Calculated properties

Crystal	Space group	Case	Functional	Remark	Result
solid Ni(C11H25NPS)2 (C11H25NPS has SMILES CC(C)N=P([S-])(C(C)(C)C)C(C)(C)C)	-	molecular crystal, space group P21/c, 4 formula units per primitive cell	rev-vdW-DF2	-	mass density 1.236 g/cm^3; lattice parameter along the unique axis 11.640 Å
solid Dy(C10H10F7O2)3(phen) (C10H10F7O2 has SMILES CC(C)(C)C(=O)C=C([O-])C(F)(F)C(F)(F)C(F)(F)F)	-	molecular crystal, space group P21/c, 4 formula units per primitive cell	rev-vdW-DF2	-	mass density 1.749 g/cm^3; lattice parameter along the unique axis 19.845 Å
NiSi2 (nickel disilicide)	Fm-3m, cubic	random substitution of silicon by chlorine, 2.9 per 100 lattice sites, or 4% of the Si sites	DFT (PBEsol)	many defects may have changed form on relaxing	mass density 4.81 g/cm^3; volume change relative to the perfect crystal with the same number of lattice sites (uncertainty at least 0.5 percentage points) 1.8 %
solid C9H20BN (SMILES [BH3-][N+]12CCCCC1CCCC2)	-	molecular crystal, space group Pnma, 4 formula units per primitive cell	rev-vdW-DF2	-	mass density 1.076 g/cm^3; shortest lattice parameter 6.065 Å; second-smallest lattice parameter, median(a, b, c) 11.654 Å; longest cell axis length 13.368 Å; wavenumber of the softest optical mode at Γ 32 cm^-1
Ni2Si	Pnma	randomly placed Ni atoms on Si sites, 12.0 per 100 lattice sites, or 36% of the Si sites, begun with parallel moments	DFT (PBEsol)	a cell changed shape, which a film might not allow	mass density 8.31 g/cm^3; volume change relative to the perfect crystal with the same number of lattice sites (uncertainty at least 0.5 percentage points) -1.5 %
m-HfO2 (space group P21/c) with substitutional Y at 3.12% of cation sites and H at 1.56% of anion sites	-	stress-free, one quasi-random Hf31YO63H cell	r2SCAN+rVV10	-	ρ 9.999 g/cm^3; effective frequency of the polar lattice vibrations 350 cm^-1
Ti60Al15O25 in amorphous form	-	melt-quenched	DFT (PBEsol)	a learned potential made the glass	ρ 4.43 g/cm^3
Cu2Al3 in amorphous form	-	melt-quenched	DFT (PBEsol)	a learned potential made the glass	ρ 4.84 g/cm^3; volume change from the P-3m1 crystal with as many atoms (uncertain by 0.5 points or more) -1.6 %